Computed values

## NbPd6Pt2 (space group C2/m, #12)
r²SCAN results
worst-axis ρ0λ: 16.7 ×10⁻¹⁶ Ω m²

## CsO3Pt (space group P63/mmc, #194)
r²SCAN results
E_form: -0.96 eV atom⁻¹